Simulation summary

CsLiCdTe2 [I-4m2] was studied in PBEsol, where its bulk modulus B equals 20 GPa.
Within r2SCAN, SrCaPt2Ge6 [Amm2] is found to have a bulk modulus B of 91 GPa.
Within PBEsol, cubic Na3SH [#221] is found to have a bulk modulus B of 31 GPa.
Within PBEsol, rhombohedral YCd [#166] is found to have a bulk modulus B of 64 GPa.
tetragonal BaMn2Bi2O [#123] was studied in PBEsol, where its bulk modulus B equals 57 GPa.
Within PBEsol, monoclinic La4Pt4MgCd [#12] is found to have a bulk modulus B of 92 GPa.
Within PET-OMAD-S (machine-learned potential), Ca2IrSi [Amm2] is found to have a bulk modulus B of 58 GPa.
Within MACE-MPA-0 (machine-learned potential), rhombohedral BaSr2Lu4O9 [#146] is found to have a bulk modulus B of 116 GPa.
orthorhombic Ca2ZnAl [#63] was studied in PET-OMAD-S (machine-learned potential), where its bulk modulus B equals 39 GPa.
Within rigid-ion Morse (force field), cubic Mg4SiGeO8 [#216] is found to have a bulk modulus B of 174 GPa.
Within PBEsol, trigonal Cd5HgSe4Te2 [#156] is found to have a bulk modulus B of 47 GPa.
Within PBEsol, InGaAl2O6 [R3m] is found to have a bulk modulus B of 202 GPa.
orthorhombic PdPt5Ge3 [#38] was studied in PBEsol, where its bulk modulus B equals 207 GPa.
Within optB88-vdW, cubic La3AlS [#221] is found to have a bulk modulus B of 54 GPa.
Within PBEsol, trigonal Sr2H2O2ClBr [#156] is found to have a bulk modulus B of 38 GPa.
Mo3Au2 [I4/mmm] was studied in PBEsol, where its bulk modulus B equals 224 GPa.
Within PBEsol, hexagonal TiIrP [#189] is found to have a bulk modulus B of 244 GPa.
triclinic Li2Sn2BrCl5 [#1] was studied in PBEsol, where its bulk modulus B equals 17 GPa.
rhombohedral Hg4Zn3Se2Te5 [#160] was studied in Stillinger-Weber (force field), where its bulk modulus B equals 49 GPa.
Within PBEsol, cubic LiYPtSi [#216] is found to have a bulk modulus B of 117 GPa.
tetragonal AgCo7 [#123] was studied in SevenNet-l3i5 (machine-learned potential), where its bulk modulus B equals 173 GPa.
ZrNbAlGa3 [R3m] was studied in PET-MAD-S 1.6 (machine-learned potential), where its bulk modulus B equals 127 GPa.
Within PET-OMAD-S (machine-learned potential), triclinic BaSr3N4Cl2 [#1] is found to have a bulk modulus B of 42 GPa.
Within PET-OMAD-S (machine-learned potential), Ti2In [P63/mmc] is found to have a bulk modulus B of 105 GPa.